1. Ba6Ru2ON6 [R-3]: DFT-r2SCAN computed band gap 0.00 eV
2. Gd4Ru6O19 [I23]: DFT-r2SCAN computed band gap 0.00 eV
3. Sc4As3S [Cmmm]: DFT-r2SCAN computed band gap 0.00 eV